| crystal | space group | case | method | remark | result |
|---|---|---|---|---|---|
| (010) monoclinic Au6Ag2In surface | C2/m | 8.3 Å film | r2SCAN meta-GGA | - | surface energy σ 0.96 J/m2 |
| trigonal La3Rh9B2Sb | P-3m1 | F substituting for B, 1 in 4 | r2SCAN meta-GGA | - | average distance from the dopant site to its 6 nearest neighbors 2.584 Å; relative change in volume per atom 0.441 % |
| IrCoNi2Al4 | I4mm | neutral Ni vacancy (14-fold site), 32-atom cell, from the pure elements | HSE06 hybrid DFT | doubtful: it includes the strain energy of another functional's geometry | defect formation enthalpy ΔHf -1.43 eV |
| Mg2VO4 | Fd-3m | Pd substituting for V, 1 in 4 | r2SCAN meta-GGA | - | density of states within about 0.4 eV of the Fermi energy 0.195 states/eV per atom; degree of spin polarisation around EF 27.41 %; net spin magnetization integrated over the cell 4.182 μ_B; highest spin moment of any atom 1.525 μ_B |
| orthorhombic Zr3Ti4As4 | Immm | neutral antisite Ti on the As sublattice (9-fold site), 33-atom cell | HISS | - | density of states within about 0.4 eV of the Fermi energy 0.454 states/eV per atom |
| (11-20) rhombohedral Fr2HCl surface | R-3m | 14.2 Å film | HSE06 hybrid DFT | - | calculated E_gap 3.26 eV |
| Ba2TiO4 | P21/c | - | DFT (PBEsol) | - | cell parameter a 6.103 Å; unit-cell edge length b 7.614 Å; lattice constant c 11.74 Å; cell angle beta (conventional cell) 117.3 degrees |
| hexagonal Ta3FeS6 | P6_322 | Mn substituting for Fe, 1 in 4 | optPBE-vdW | - | density of states within about 0.4 eV of the Fermi energy 0.325 states/eV per atom; degree of spin polarisation around EF 12.06 %; net spin magnetization integrated over the cell 6.428 μ_B; highest spin moment of any atom 3.850 μ_B |
| (101) tetragonal NiFe surface | I4_1/amd | 12.5 Å film | HSE06 hybrid DFT | doubtful: it includes the strain energy of another functional's geometry | surface energy σ 2.15 J/m2 |
| In2S3 | Pbam | sheet, 2 layers | r2SCAN+D3(BJ) | - | mh* (harmonic average over directions) 0.582 m₀ |
| monoclinic TiCu7Al5 | C2 | neutral Cu monovacancy (site 3 of 3), 26-atom cell | r2SCAN meta-GGA | - | density of states within about 0.4 eV of the Fermi energy 0.371 states/eV per atom |
| Al2Nb2C3 | C2/m | - | r2SCAN meta-GGA | - | bulk modulus B0 195 GPa |
| (110) orthorhombic TiVO4 surface | Pmma | 5.3 Å film | WC | doubtful: it includes the strain energy of another functional's geometry | surface energy σ 1.05 J/m2 |
| K4AgCl5 | I4 | (100) surface, 9.5 Å film | DFT (PBEsol) | - | surface energy σ 0.16 J/m2 |
| monoclinic AgIBr2 | C2/m | Zn substituting for Ag, 1 in 8 | DFT (PBEsol) | - | calculated largest energy gap near the Fermi level 0.291 eV; calculated occupied-unoccupied gap 0.000 eV |
| (11-20) rhombohedral InAlTe2 surface | R3m | 8.1 Å film | HSE06 hybrid DFT | doubtful: this k-mesh is coarse for a metal | ionization energy 5.27 eV |